Computed values

| compound | symmetry | system | functional | remark | formation enthalpy [eV] |
|---|---|---|---|---|---|
| monoclinic Sn$_2$Ge$_3$S$_2$Se$_3$ | Cm | neutral V$_{Se}$ center (site 2 of 3), 30-atom cell, from the pure elements | HSE06 hybrid DFT | doubtful: it includes the strain energy of another functional's geometry | 2.19 |
| Ir7Zn | Fm-3m | neutral Zn-on-Ir antisite (next to 12 Ir), 32-atom cell, Ir-rich | r2SCAN meta-GGA | doubtful | 0.83 |
| trigonal Ta$_3$Nb$_2$Mo$_2$P$_7$ | P3m1 | neutral V$_{P}$ center (site 6 of 7), 42-atom cell, from the pure elements | HSE06 hybrid DFT | doubtful: it includes the strain energy of another functional's geometry | 4.72 |
| HgZn5S6 | P3m1 | neutral Hg-on-Zn antisite (site 4 of 5), 48-atom cell, from the pure elements | PET-OMAD-S (machine-learned potential) | - | 1.40 |
| monoclinic Pb$_4$SnS$_4$Se | C2/m | neutral V$_{Pb}$ center (next to 6 S), 30-atom cell, from the pure elements | DFT (PBEsol) | - | 1.77 |
| Rb2AgCl7 | C2/m | neutral Ag vacancy, 40-atom cell, from the pure elements | PET-OMat-S (machine-learned potential) | - | 1.62 |
| hexagonal Li$_6$AsSb | P$\bar{6}$m2 | neutral V$_{Li}$ center (next to 3 Sb), 24-atom cell, from the pure elements | r2SCAN meta-GGA | doubtful: it includes the strain energy of another functional's geometry | 1.61 |
| Ag2RhCl6 | R-3 | neutral Rh-on-Ag antisite, 36-atom cell, from the pure elements | r2SCAN meta-GGA | doubtful: it includes the strain energy of another functional's geometry | -1.31 |